Simulation summary

We ran N12 on FePt2Ni (P4/mmm) and found that its electronic DOS in a window of about ±0.2 eV centered on the Fermi energy is 1.198 states/eV per atom, its ⟨v_F⟩ is 3.221 10⁵ m/s, its electron spin polarization in an energy window around E_F is -31.74 %, its largest atomic spin magnetic moment is 2.755 μB, its MAE (positive for easy axis) is 1.644 meV per atom and its magnetocrystalline anisotropy energy density (positive for an easy axis) is 20.05 MJ/m³.

We ran r2SCAN+SOC on BaAg2AlS4 (I-42m) and found that its electronic DOS in a window of about ±0.2 eV centered on the Fermi energy is 0.390 states/eV per atom.

When InAu2Sb (P4/mmm) is calculated with HSE03, the electronic DOS in a window of about ±0.2 eV centered on the Fermi energy is 0.337 states/eV per atom and the ⟨v_F⟩ is 11.71 10⁵ m/s.

We ran LAK on TiTaRe2Mo2 (Imm2) (at 5 GPa) and found that its electronic DOS in a window of about ±0.2 eV centered on the Fermi energy is 0.971 states/eV per atom.

We ran LDA on Zn7Ni (Fm-3m) and found that its electronic DOS in a window of about ±0.2 eV centered on the Fermi energy is 0.262 states/eV per atom.

We ran HSEsol on Hf3Pt2NiAl3 (P-62m) (+0.8% uniaxial strain along [0001]) and found that its electronic DOS in a window of about ±0.2 eV centered on the Fermi energy is 0.202 states/eV per atom.

When PdInF6 (P-1) (+1.2% [100] uniaxial strain) is calculated with AM05 (remark: doubtful: the average over energy may be far from the value at the Fermi level itself, and can even change the other way), the electronic DOS in a window of about ±0.2 eV centered on the Fermi energy is 0.600 states/eV per atom.

When Ru4CoNi3 (Imm2) (at 5 gigapascals) is calculated with BEEF-vdW, the electronic DOS in a window of about ±0.2 eV centered on the Fermi energy is 1.131 states/eV per atom, the electron spin polarization in an energy window around E_F is -4.15 % and the largest atomic spin magnetic moment is 1.040 μB.

When USn (Pm-3m) is calculated with OFR2, the electronic DOS in a window of about ±0.2 eV centered on the Fermi energy is 1.948 states/eV per atom, the ⟨v_F⟩ is 1.760 10⁵ m/s, the electron spin polarization in an energy window around E_F is 71.04 %, the largest atomic spin magnetic moment is 2.827 μB and the relative total energy (P4/mmm phase taken as zero) is -22.03 meV per atom.

When MgTaIr2 (P4/mmm) is calculated with PBEsol, the electronic DOS in a window of about ±0.2 eV centered on the Fermi energy is 0.688 states/eV per atom and the ⟨v_F⟩ is 4.195 10⁵ m/s.

When HfAgZn2 (Fm-3m) is calculated with r2SCAN, the electronic DOS in a window of about ±0.2 eV centered on the Fermi energy is 0.431 states/eV per atom and the ⟨v_F⟩ is 5.582 10⁵ m/s.

When CaRhBr6 (R-3) is calculated with optB86b-vdW, the electronic DOS in a window of about ±0.2 eV centered on the Fermi energy is 0.797 states/eV per atom.

We ran LDA on a sheet of CrTe2 and found that its electronic DOS in a window of about ±0.2 eV centered on the Fermi energy is 0.778 states/eV per atom, its electron spin polarization in an energy window around E_F is 74.58 % and its largest atomic spin magnetic moment is 2.275 μB.

We ran r2SCAN on ruthenium (Ru) (+2.25% [1-100]/[0001] shear strain) and found that its electronic DOS in a window of about ±0.2 eV centered on the Fermi energy is 0.790 states/eV per atom, its ⟨v_F⟩ is 6.646 10⁵ m/s, its strain energy per atom is 4.320 meV per atom and its shear component of the stress tensor is 4.499 GPa.

We ran r2SCAN+SOC on Lu4ZrAg5 (P4/mmm) and found that its electronic DOS in a window of about ±0.2 eV centered on the Fermi energy is 0.756 states/eV per atom.

When Sr2Pd2Ag (C2/c) is calculated with HISS, the electronic DOS in a window of about ±0.2 eV centered on the Fermi energy is 0.266 states/eV per atom and the relative total energy (Immm phase taken as zero) is 9.73 meV per atom.

We ran AM05 on PdNi2In (P4/mmm) and found that its electronic DOS in a window of about ±0.2 eV centered on the Fermi energy is 1.064 states/eV per atom, its ⟨v_F⟩ is 2.430 10⁵ m/s, its electron spin polarization in an energy window around E_F is -41.90 % and its largest atomic spin magnetic moment is 0.275 μB.

When AuAg2Te2 (C2/m) (+2.4% equibiaxial strain in (010), other strain components zero) is calculated with HSE06, the electronic DOS in a window of about ±0.2 eV centered on the Fermi energy is 0.135 states/eV per atom.

We ran r2SCAN on RaCrS2 (P4/nmm) ((001)-plane biaxial strain: +1.5%) and found that its electronic DOS in a window of about ±0.2 eV centered on the Fermi energy is 0.202 states/eV per atom, its electron spin polarization in an energy window around E_F is 100 %, its largest atomic spin magnetic moment is 3.534 μB, its orbital moment of the most magnetic element is -0.022 μB, its strain energy per atom is 5.284 meV per atom and its average in-plane stress (tensile positive) is 2.115 GPa.

We ran TM on vanadium diselenide (VSe2) (R3m) (at 0.5 gigapascals) and found that its electronic DOS in a window of about ±0.2 eV centered on the Fermi energy is 0.309 states/eV per atom, its ⟨v_F⟩ is 1.856 10⁵ m/s, its electron spin polarization in an energy window around E_F is -47.14 % and its largest atomic spin magnetic moment is 0.921 μB.

We ran AM05 on ordered ZrSi1.5Ge0.5 (Amm2) (same cell size and shape as W2Si3Ge) and found that its electronic DOS in a window of about ±0.2 eV centered on the Fermi energy is 0.522 states/eV per atom.

When TaMoRu3Co3 (P-4m2) is calculated with WC, the electronic DOS in a window of about ±0.2 eV centered on the Fermi energy is 0.929 states/eV per atom.

We ran r2SCAN+rVV10 on Pd2CuIn (P4/mmm) and found that its electronic DOS in a window of about ±0.2 eV centered on the Fermi energy is 0.213 states/eV per atom and its ⟨v_F⟩ is 6.796 10⁵ m/s.

When NbRh2 (Fd-3m) is calculated with r2SCAN-L, the electronic DOS in a window of about ±0.2 eV centered on the Fermi energy is 1.501 states/eV per atom.

When Sr2Zn3Al5 (P-4m2) (+3% equibiaxial strain in (110), other strain components zero) is calculated with PBEsol+D3(BJ) (remark: doubtful), the electronic DOS in a window of about ±0.2 eV centered on the Fermi energy is 0.378 states/eV per atom.

We ran PBEsol on Mn2Rh3Ge (P-3m1) (at 6 gigapascals) and found that its electronic DOS in a window of about ±0.2 eV centered on the Fermi energy is 0.315 states/eV per atom, its electron spin polarization in an energy window around E_F is 50.83 %, its largest atomic spin magnetic moment is 3.575 μB, its MAE (positive for easy axis) is 0.023 meV per atom, its magnetocrystalline anisotropy energy density (positive for an easy axis) is 0.277 MJ/m³ and its orbital moment of the most magnetic element is 0.022 μB.

We ran PBEsol+D3(BJ) on Ge3Si4C3 (Cm) (at 4 GPa) (remark: doubtful: the k-mesh, or the interpolation on it, may be too coarse) and found that its electronic DOS in a window of about ±0.2 eV centered on the Fermi energy is 0.101 states/eV per atom.

We ran BEEF-vdW on La2Co3Ga (R-3m) and found that its electronic DOS in a window of about ±0.2 eV centered on the Fermi energy is 0.545 states/eV per atom.

When scandium diboride (ScB2) (C2/m) (same cell size and shape as ScC2) is calculated with r2SCAN, the electronic DOS in a window of about ±0.2 eV centered on the Fermi energy is 0.327 states/eV per atom.

We ran PBEsol on Zr2Ru6C (Fm-3m) (same cell size and shape as Ti2Ru6C) and found that its electronic DOS in a window of about ±0.2 eV centered on the Fermi energy is 0.800 states/eV per atom.

When FeCo5Li2 (I4/mmm) (-0.8% [100] uniaxial strain) is calculated with PBEsol, the electronic DOS in a window of about ±0.2 eV centered on the Fermi energy is 0.956 states/eV per atom, the electron spin polarization in an energy window around E_F is -63.32 %, the largest atomic spin magnetic moment is 2.489 μB, the strain energy per atom is 0.321 meV per atom and the uniaxial stress σ (positive in tension) is -1.367 GPa.

We ran OFR2 on Cs2ZnCl3F2 (Amm2) (+1% [010] uniaxial strain) and found that its electronic DOS in a window of about ±0.2 eV centered on the Fermi energy is 1.086 states/eV per atom.